Computed values

La3TaO7 (Cmmm), holes by r2SCAN + SOC => largest ratio of power factor to scattering time at 300 K 24 ×10¹⁰ W/(m K² s), largest ratio of power factor to scattering time at 600 K 39 ×10¹⁰ W/(m K² s), largest ratio of power factor to scattering time at 900 K 43 ×10¹⁰ W/(m K² s)
BaCuTe2O7 (Ama2), at 600 K by r2SCAN => κph 2.3 W/m·K, lattice thermal conductivity κ_pure of isotopically pure material 2.3 W/m·K, lattice contribution to the thermal conductivity with 100 nm grains 2.0 W/m·K, lattice thermal diffusivity 0.85 mm²/s, volumetric specific heat at constant volume 2.74 MJ/(m³ K), Cv-weighted anharmonic phonon linewidth as % of frequency 4.7
Ba3Bi2 (P-3m1), at 600 K by r2SCAN+rVV10 => median free path ℓ of the phonons that carry heat 8.6 nm, median group velocity of heat-carrying phonons 1.4 km s⁻¹, median lifetime of heat-carrying phonons 5.3 ps
CaMg₃Si₄O₁₂ (C2, no. 5) by r2SCAN => rms atomic displacement of calcium per Cartesian direction at 298 K 0.080 angstrom, rms atomic displacement of magnesium per Cartesian direction at 298 K 0.077 angstrom, rms atomic displacement of silicon per Cartesian direction at 298 K 0.062 angstrom, rms atomic displacement of oxygen per Cartesian direction at 298 K 0.080 angstrom
Li₂PO₂N (Cmc2₁, no. 36) by r2SCAN => elastic constant C11 179 GPa, elastic constant C12 42.8 GPa, elastic constant C13 40.8 GPa, elastic constant C22 183 GPa, elastic constant C23 51.1 GPa, elastic constant C33 230 GPa
Y3CuSiS7 (P63), holes by r2SCAN + SOC => thermoelectric power at 900 K and a carrier density of 1e+18 cm⁻³ 730 μV K⁻¹, thermoelectric power at 900 K and a carrier density of 1e+19 cm⁻³ 532 μV K⁻¹, thermoelectric power at 900 K and a carrier density of 1e+20 cm⁻³ 335 μV K⁻¹, thermoelectric power at 900 K and a carrier density of 1e+21 cm⁻³ 145 μV K⁻¹
Li2ZnGeO4 (Pc) by r2SCAN => minimum Ge–O interatomic distance 1.76 angstrom, minimum Li–O interatomic distance 1.94 angstrom, minimum Zn–O interatomic distance 1.95 angstrom
ZnGaVO₄ (C2/m, no. 12) by r2SCAN+U => average vibrational frequency of the zinc atoms 187 1/cm, average vibrational frequency of the gallium atoms 231 1/cm, average vibrational frequency of the vanadium atoms 306 1/cm, average vibrational frequency of the oxygen atoms 464 1/cm
α-manganese molybdate (C2/m, no. 12) by r2SCAN+U => energy above the ground-state hull 17 meV/atom, density 4.14 g cm⁻³; vs experiment: density = 4.05 g/cm³
alpha-Bi(SeO₃)Cl, hole transport by HSE06 + SOC (remark: The holes are so heavy that they may hop rather than move in bands, which the calculation assumes) => thermoelectric power at 600 K and a carrier density of 1e+18 cm⁻³ 780 μV K⁻¹, thermoelectric power at 600 K and a carrier density of 1e+19 cm⁻³ 582 μV K⁻¹, thermoelectric power at 600 K and a carrier density of 1e+20 cm⁻³ 384 μV K⁻¹, thermoelectric power at 600 K and a carrier density of 1e+21 cm⁻³ 189 μV K⁻¹
Y₃Ag₃SnS₈ (R3̄m, no. 166) by r2SCAN + SOC (remark: The undoped crystal's own electrons and holes change the coefficient by 10 μV/K or more up to 10¹⁹ per cm³ at 600 K and up to 10²⁰ at 900 K, and the second set's often at heavier doping and lower temperature too. Those values, of which some even have their sign reversed, hang on the gap, and on giving electrons and holes the same relaxation time. r2SCAN usually makes a gap too narrow. HSE06 gives these bands a gap of 1.05 eV) => intrinsic thermopower at 300 K with a scattering rate proportional to the density of states -628 μV K⁻¹, intrinsic thermopower at 600 K with a scattering rate proportional to the density of states -329 μV K⁻¹, intrinsic thermopower at 900 K with a scattering rate proportional to the density of states -242 μV K⁻¹
MgGaAlS₄ (I4̄, no. 82), at T = 600 K by r2SCAN => a-axis phonon thermal conductivity κph 4.7 W/m·K, κph ∥ b 4.7 W/m·K, c-axis lattice thermal conductivity 6.6 W/m·K
CaMg₂P₂ (P3̄m1, no. 164), at T = 300 K by r2SCAN => cubic anharmonic force as a percentage of the harmonic force at classical thermal displacements 18, 100 × τ_4ph⁻¹/τ_total⁻¹ for heat-carrying modes 6, percentage of lattice thermal conductivity from wave-like tunnelling 1
3R-tantalum disulfide by r2SCAN+rVV10 => minimum Ta–S interatomic distance 2.47 angstrom
Sr₂InTaO₆ (Fm3̄m, no. 225) by r2SCAN (remark: has imaginary modes; without LO-TO splitting) => highest phonon wavenumber at q = 0 (without LO–TO splitting) 877 1/cm
Sr₂CuFeO₃S (P4/nmm, no. 129) by r2SCAN and PBEsol+U => ωLO,max 663 1/cm
CuGaTeSe (Cc, no. 9), hole transport by r2SCAN + SOC (remark: The undoped crystal's own electrons and holes change the coefficient by 10 μV/K or more up to 10¹⁹ per cm³ at 900 K, and the second set's often at heavier doping and lower temperature too. Those values hang on the gap, and on giving electrons and holes the same relaxation time. r2SCAN usually makes a gap too narrow. HSE06 gives these bands a gap of 1.26 eV) => thermoelectric power at 300 K and a carrier density of 1e+18 cm⁻³ 424 μV K⁻¹, thermoelectric power at 300 K and a carrier density of 1e+19 cm⁻³ 245 μV K⁻¹, thermoelectric power at 300 K and a carrier density of 1e+20 cm⁻³ 116 μV K⁻¹, thermoelectric power at 300 K and a carrier density of 1e+21 cm⁻³ 48 μV K⁻¹
WMo2Se6 (P-6m2) by r2SCAN+rVV10 and r2SCAN => αe 0.024, electron polaron stabilization energy 0.84 meV, effective mass of the electron polaron 0.61 m₀, mean longitudinal optical phonon energy 35 meV
Sc₄SeS₅ (C2/m, no. 12) by r2SCAN => electronic part of the relative permittivity (εel) 7.32, ionic permittivity 11.7, refractive index n 2.71, optical birefringence 0.285, reflectance R (hν < Eg) 0.212, αe 35.9 Å³ per formula unit
K₃Sc₃SnS₈ (R3̄m, no. 166), at T = 300 K by r2SCAN => κph 2.7 W/m·K, lattice thermal conductivity κ_pure of isotopically pure material 2.7 W/m·K, lattice contribution to the thermal conductivity with 100 nm grains 2.0 W/m·K, lattice thermal diffusivity 1.7 mm²/s, volumetric specific heat at constant volume 1.56 MJ/(m³ K), Cv-weighted anharmonic phonon linewidth as % of frequency 2.1
MgGa₄O₇ (C2/c, no. 15), n-type conduction by r2SCAN + SOC => thermoelectric power at 300 K and a carrier density of 1e+18 cm⁻³ -351 μV K⁻¹, thermoelectric power at 300 K and a carrier density of 1e+19 cm⁻³ -166 μV K⁻¹, thermoelectric power at 300 K and a carrier density of 1e+20 cm⁻³ -47 μV K⁻¹
Mg₃Nb₂O₈ (C2/m, no. 12), at T = 300 K by r2SCAN => intragrain lattice thermal conductivity along a for a grain size of 100 nm 6.4 W/m·K, intragranular κ_lat along the b axis (grain size 100 nm) 6.7 W/m·K, κL along c in a single 100 nm grain 6.8 W/m·K
SrCa₅S₆ (C2/m, no. 12), hole transport by HSE06 + SOC => thermoelectric power at 900 K and a carrier density of 1e+18 cm⁻³ 704 μV K⁻¹, thermoelectric power at 900 K and a carrier density of 1e+19 cm⁻³ 507 μV K⁻¹, thermoelectric power at 900 K and a carrier density of 1e+20 cm⁻³ 313 μV K⁻¹, thermoelectric power at 900 K and a carrier density of 1e+21 cm⁻³ 144 μV K⁻¹
Bi₆RuO₁₂ (P1̄, no. 2) by r2SCAN => ΔHf -1.21 eV per atom